Calculated properties

[r2SCAN with HSE06 band edges] TiZrO₄ (P2/c), Ti-on-Zr antisite (Ti_Zr): acceptor ionization energy (0/-1) = 3.65 eV, transition level ε(0/-1) measured down from the CBM = 1.09 eV
[r²SCAN] (11-1)-oriented Be₂Ge₂As₃P surface (C2), outermost layer GeAs, subsurface BeAs and, on the other side, outermost layer As, subsurface BeGe: average surface energy of the two slab faces = 0.96 J m⁻², offset of the empty surface band minimum below the bulk CBM = 0.52 eV, mean direction-averaged surface stress (tensile positive) = 0.6 N/m
[r2SCAN+rVV10] NbTe₅ (Cmcm): exfoliation energy per unit area = 17.3 meV/Å^2, energy of exfoliation = 77 meV atom⁻¹, monolayer density of states at the Fermi level = 0.36 per eV per atom, monolayer WF = 4.45 eV, layer height h from lowest to highest nucleus = 5.10 Å
[r2SCAN+rVV10] ZrSe5 (Cmcm): closest atomic contact between neighboring layers = 3.94 Å
[HSE06] (100)-oriented VInF₄ surface (C2/c), outermost layer half a layer of In, subsurface F, from the bulk band edges: IP = 5.14 eV
[r²SCAN] Mn3Ru3ZnP4 (P-6m2), (11-20) surface, ending in P over Ru: surface formation energy = 1.65 J m⁻²
[r²SCAN] (021)-oriented VS surface (Cmcm), outermost layer half a layer of S, subsurface half a layer of V, half a layer of S and V, from the bulk band edges: electron affinity = 3.73 eV
[r²SCAN] CoRh4Ga3 (Pmmm), (011) surface, ending in RhGa over RhGa and RhGa: electron work function = 4.23 eV